First-principles data

According to GGA-PBEsol, FePt₂Co (Pmmm) has an incompressibility of 239 GPa.
According to GGA-PBEsol, AsNO (Cc) (on the lattice of PNO) has an incompressibility of 70 GPa.
At the r2SCAN+D3(BJ) level, WVS2Se2 (P-6m2) shows an incompressibility of 50 GPa.
According to r2SCAN meta-GGA, Ni₃Ga (I4/mmm) has an incompressibility of 205 GPa.